compound; symmetry; theory; result
Mg4In5Sn; P4/mmm, #123; DFT-r2SCAN; "interband ε2 (3 eV) 6.1; interband ε2 (5 eV) 1.1"
FrEuF3; Pm-3m, #221; DFT-r2SCAN; "interband ε2 (0.5 eV) 0.07; interband ε2 (0.75 eV) 0.06; interband ε2 (1 eV) 0.07; interband ε2 (1.25 eV) 0.08; interband ε2 (1.5 eV) 0.10; interband ε2 (2 eV) 0.76"
MgZn2-type SmRu2; -; DFT-r2SCAN; "interband ε2 (3 eV) 21; interband ε2 (5 eV) 8.7"
Ba2AgZn; Amm2, #38; DFT-r2SCAN; "interband ε2 (0.5 eV) 70; interband ε2 (0.75 eV) 43; interband ε2 (1 eV) 27; interband ε2 (1.25 eV) 23; interband ε2 (1.5 eV) 18; interband ε2 (2 eV) 7.0"
rock-salt VC; Fm-3m; DFT-r2SCAN; "interband ε2 (3 eV) 15; interband ε2 (5 eV) 15"
MnAuAl2; P4/mmm, #123; DFT-r2SCAN; "interband ε2 (3 eV) 14; interband ε2 (5 eV) 8.5"
BaCaAu2Al2; P-3m1; DFT-r2SCAN; "interband ε2 (0.5 eV) 27; interband ε2 (0.75 eV) 16; interband ε2 (1 eV) 18; interband ε2 (1.25 eV) 23; interband ε2 (1.5 eV) 29; interband ε2 (2 eV) 17"
La5As4Se; Immm, #71; r²SCAN+rVV10; "interband ε2 (0.5 eV) 1.5; interband ε2 (0.75 eV) 0.38; interband ε2 (1 eV) 0.19; interband ε2 (1.25 eV) 0.36; interband ε2 (1.5 eV) 2.0; interband ε2 (2 eV) 7.5"